Simulation summary

We ran DFT (PBEsol) on the (10-10) face of B2Co3Sc in P6/mmm, #191 (NM calculation) and found that its surface formation energy is 2.66 J/m2.
We ran r2SCAN meta-GGA on the (0001) face of C18Nb6O2Zr13 in R-3m, #166 and found that its surface formation energy is 1.15 J/m2.
We ran r2SCAN+rVV10 on the (112) surface of CsKAl6O4N4 in I-42d (remark: may be polar) and found that its surface formation energy is 1.70 J/m2.
When the (111) surface of CaO2 in C2/c is calculated with r2SCAN+rVV10, the surface formation energy is 0.88 J/m2.